Calculated properties

Crystal & Symmetry & Case & Method & Result \\
\hline
Ti19N20 & P4/mmm, no. 123 & - & r2SCAN meta-GGA & formation energy -1.9 eV/atom \\
Rb2InAsTe & Pbcm & - & r2SCAN+rVV10 & magnetic moment 0.0 μB/atom \\
SrW6O12 & R-3, no. 148 & - & r2SCAN meta-GGA & formation energy -2.2 eV/atom \\
Y2S3 & Fddd & (001) surface & r2SCAN+rVV10 & surface energy 0.7 J/m2 \\
Ti29N35(001) & I4/m, no. 87 & slab: large & RPBE & adsorption energy of H by RPBE -0.63 eV \\
Mg3ZnN & Pm-3m, no. 221 & - & r2SCAN meta-GGA & formation energy -0.4 eV/atom \\
NbW2Mo2As4 & P4/m, no. 83 & - & r2SCAN+rVV10 & formation energy -0.3 eV/atom \\
ordered Hf0.5Ti0.5O2 & P2/c, no. 13 & point defect H(i) & the study of a defect (r2SCAN, against HSE06's band edges, with one trapped carrier's self-interaction removed) & defect's formation energy in mid-gap, under the growth that favours it 0.11 eV \\
Sr2Th3Si3C & P63/mcm & (11-20) surface & r2SCAN meta-GGA & surface energy 1.0 J/m2 \\
HfIn14Sb15 & I-4, no. 82 & - & r2SCAN+rVV10 & theoretical band gap 0.0 eV \\
Be2GaPN4 & I-4 & no spin & r2SCAN meta-GGA & density 4.22 g/cm³; cohesive energy 5.14 eV/atom \\
Cu2Mg9Zn14Te24 & Pm & - & r2SCAN meta-GGA & density 4.95 g/cm³; energy above competing phases 37 meV/atom; cohesive energy 2.69 eV/atom \\